crystal & space group & case & expt. & theory & remark & result \\
\hline
BaSnO2 & P4mm & - & - & rev-vdW-DF2 & - & direction-averaged hole mass m_h (harmonic mean) 0.982 m₀; arithmetic mean of the Voigt and Reuss shear moduli 26.99 GPa; Young's modulus E in the Hill approximation 70.47 GPa; second-order elastic constant C11 100.7 GPa; second-order elastic constant C12 82.49 GPa \\
zinc blende GeC & #216 & (001) plane strained biaxially by +2% & - & GLLB-SC & - & direction-averaged hole mass m_h (harmonic mean) 0.347 m₀ \\
AgBiF4 & #65 & - & - & PBE & doubtful & direction-averaged hole mass m_h (harmonic mean) 3.745 m₀ \\
ordered InSe0.25S0.75 & #6 & - & - & PBEsol & - & direction-averaged hole mass m_h (harmonic mean) 0.302 m₀ \\
Zr3Si3N8 & #146 & in the Ge3Si3N8 lattice & - & revPBE & doubtful & direction-averaged hole mass m_h (harmonic mean) 8.117 m₀ \\
LuInGa2O6 & #146 & (0001) plane strained biaxially by -0.8% & - & PBEsol+D3 & doubtful & direction-averaged hole mass m_h (harmonic mean) 2.362 m₀ \\
ZrGeO4 & #166 & shear strain of +3.6% between the [1-100] and [0001] directions & - & LDA & doubtful & direction-averaged hole mass m_h (harmonic mean) 2.323 m₀ \\
ordered MoS1.5Se0.5 & #156 & (0001) plane strained biaxially by +3% & - & LAK & - & direction-averaged hole mass m_h (harmonic mean) 0.626 m₀ \\
In2GaP3 & #156 & - & - & WC & - & direction-averaged hole mass m_h (harmonic mean) 0.131 m₀ \\
Zn7S6Se & Imm2 & -1.5% biaxial strain in the (001) plane, other dimensions held & - & mBJ & doubtful: the differences between the cells may be largely numerical noise or rounding & direction-averaged hole mass m_h (harmonic mean) 0.595 m₀ \\
GaB3N2As2 & #25 & - & - & r2SCAN & - & direction-averaged hole mass m_h (harmonic mean) 0.360 m₀ \\
Cs2NaAuCl6 & #139 & (110) plane strained biaxially by +1.2% & - & PBE & doubtful & direction-averaged hole mass m_h (harmonic mean) 2.447 m₀ \\
Sr2HfPbO6 & #38 & in the Sr2HfTiO6 lattice & - & PBEsol & doubtful & direction-averaged hole mass m_h (harmonic mean) 0.700 m₀ \\
TlCu2TaS4 & #40 & +2.4% (001) biaxial strain, out-of-plane dimension fixed & - & PBEsol & doubtful & direction-averaged hole mass m_h (harmonic mean) 1.180 m₀ \\
WSeS & P-6m2 & +2.4% biaxial strain in the (0001) plane, other dimensions held & - & GFN1-xTB (tight binding) & - & direction-averaged hole mass m_h (harmonic mean) 0.697 m₀; E(ε) − E(0) 13.76 meV/atom; avg. in-plane stress (+ = tension) 4.901 GPa \\
ordered Sn0.125Si0.875C & #156 & - & - & r2SCAN & - & direction-averaged hole mass m_h (harmonic mean) 0.609 m₀ \\
Cd3Zn3STe5 & #8 & - & - & GLLB-SC & - & direction-averaged hole mass m_h (harmonic mean) 0.255 m₀ \\
8H-SiC & #186 & (0001) plane strained biaxially by -1.5% & unstrained SiC (4H, P63mc): hole mass = 1 m_e (300 K) & PBE+D3(BJ) & - & direction-averaged hole mass m_h (harmonic mean) 0.745 m₀ \\
beta-LiGaO2 & - & -1.5% [010] uniaxial strain, lateral dimensions fixed & - & PBEsol & - & direction-averaged hole mass m_h (harmonic mean) 1.062 m₀; E(ε) − E(0) 1.355 meV/atom; applied uniaxial stress (σ > 0 for tension) -2.192 GPa \\
CdZnBr4 & - & sheet & - & GLLB-SC & doubtful & direction-averaged hole mass m_h (harmonic mean) 1.059 m₀ \\
TaNbO5 & #10 & (001) plane strained biaxially by +1.5% & - & PBEsol & doubtful & direction-averaged hole mass m_h (harmonic mean) 5.284 m₀ \\
Mg2Sn2S3Se & Cm & - & - & PBEsol & - & direction-averaged hole mass m_h (harmonic mean) 0.602 m₀ \\
zinc-blende AlAs & F-43m & +0.75% uniaxial strain along [111] & - & WC & - & direction-averaged hole mass m_h (harmonic mean) 0.229 m₀ \\
MnGa2O4 & Fd-3m & - & - & PBEsol & doubtful & direction-averaged hole mass m_h (harmonic mean) 3.767 m₀ \\